First-principles data

formula, case, functional, remark, "integrated IR absorption intensity per cell, polarised along the surface normal [km/mol]"
a-SiO₂ with 4.1 surface OH sites per nm², "band of the bend of OH bonded to Si (mixed with the Si-O stretch of OH bonded to Si; one mode per cell) at the reacting site after the step O-H* + (O)2Hf(NEtMe)2* → (O)3Hf(NEtMe)* + HNEtMe (earlier: Hf(NEtMe)4 binds at O-H and loses NEtMe as HNEtMe, then the grafted group loses NEtMe as HNEtMe to another O-H), simulation cell of 1.5 nm²", r²SCAN+rVV10, "not checked against measurements; one small patch, and a learned potential made the glass; the product may have lower forms", 45